Task: estimate the ωB97X-D3(BJ) result for the reactant complex of the gas-phase reaction H2O + Si(OH)3(Si(OH)3) → SiH(OH)3 + Si(OH)4 (singlet; second reactant: a molecular model of an oxygen vacancy, which is an Si-Si bond; surface modeled: silica).
Answer: H-O distance (bond that the reaction breaks) 0.98 Å, H-O Mayer bond order (bond that the reaction breaks) 0.97, Si-Si distance (bond that the reaction breaks) 2.33 Å, Si-Si Mayer bond order (bond that the reaction breaks) 0.87, H-Si distance (bond that the reaction forms) 3.05 Å and H-Si Mayer bond order (bond that the reaction forms) 0.00

Q: What does ωB97X-D3(BJ) give for the reactant complex of the gas-phase reaction Hf(CH3O)3Cp + SiH3NHSiH3 → Hf(N(SiH3)2)(CH3O)2Cp + CH3OH (singlet; second reactant: a molecular model of an imide bridge; surface modeled: silicon nitride)?
A: The H-O distance (bond that the reaction forms) is 2.44 Å and the H-O Mayer bond order (bond that the reaction forms) is 0.00.

Task: estimate the ωB97X-D3(BJ) result for the gas-phase reaction CH3CH2OH + SiH(OSiH3)3 → H2 + Si(OSiH3)3(OCH2CH3) (second reactant: a molecular model of a hydride; surface modeled: silica).
Answer: H-O distance (reacting bond in the first reactant) 0.96 Å, H-O Mayer bond order (reacting bond in the first reactant) 0.98, Si-H distance (reacting bond in the second reactant) 1.47 Å, Si-H Mayer bond order (reacting bond in the second reactant) 0.97 and Hirshfeld charge on the Si at the reaction site in the second reactant 0.56 e

Task: estimate the ωB97X-D3(BJ) result for the transition state of the gas-phase reaction CH3C(O)OH + Si(OCH3)(OSiH3)3 → Si(OH)(OSiH3)3 + CH3OC(CH3)O (singlet path; second reactant: a molecular model of a methoxy group; surface modeled: silica).
Answer: H-O distance (breaking bond) 1.42 Å, H-O Mayer bond order (breaking bond) 0.32, C-O distance (breaking bond) 2.10 Å, C-O Mayer bond order (breaking bond) 0.31, H-O distance (forming bond) 1.06 Å and H-O Mayer bond order (forming bond) 0.70

Task: estimate the ωB97X-D3(BJ) result for the reactant complex of the gas-phase reaction CH3C(O)OH + SiH(OSiH3)3 → H2 + Si(OSiH3)3(OC(O)(CH3)) (singlet; second reactant: a molecular model of a hydride; surface modeled: silica).
Answer: H-O distance (bond that the reaction breaks) 0.98 Å, H-O Mayer bond order (bond that the reaction breaks) 0.94, Si-H distance (bond that the reaction breaks) 1.46 Å, Si-H Mayer bond order (bond that the reaction breaks) 0.99, H-H distance (bond that the reaction forms) 3.28 Å and H-H Mayer bond order (bond that the reaction forms) 0.00

Task: estimate the ωB97X-D3(BJ) result for the transition state of the gas-phase reaction Mo(cyclo[CH2CHCHCHCHCHCH])(CO)2 + B(OH)(OSiH3)2 → MoH(cyclo[CH2CHCHCHCHCHCH])(OB(OSiH3)2)(CO)2 (singlet path; second reactant: a molecular model of boron's hydroxyl; surface modeled: silica).
Answer: H-O distance (breaking bond) 1.41 Å, H-O Mayer bond order (breaking bond) 0.23, Mo-H distance (forming bond) 1.70 Å, Mo-H Mayer bond order (forming bond) 0.55, Mo-O distance (forming bond) 2.20 Å and Mo-O Mayer bond order (forming bond) 0.30

Q: What does ωB97X-D3(BJ) give for the transition state of the gas-phase reaction Ru(C6H6) + C6H5OH → RuH(OC6H5)(C6H6) (singlet path; second reactant: a molecular model of a phenolic hydroxyl; surface modeled: an oxidised carbon mask, or a resist) (remark: another of the model's groups binds in the highest saddle, which may lie too low)?
A: The H-O distance (breaking bond) is 1.26 Å, the H-O Mayer bond order (breaking bond) is 0.45, the Ru-H distance (forming bond) is 1.70 Å, the Ru-H Mayer bond order (forming bond) is 0.50, the Ru-O distance (forming bond) is 2.20 Å and the Ru-O Mayer bond order (forming bond) is 0.36.